DFT results

PbCdSSe (P3m1, no. 156), [11-20] axis strained uniaxially by +1%
functional: r2SCAN
remark: doubtful
mean electron effective mass: 0.28 m_e

Na2Zn2O3 (P2_1/c, no. 14), (100) in-plane biaxial strain of -1.2%
functional: r2SCAN
mean electron effective mass: 0.28 m_e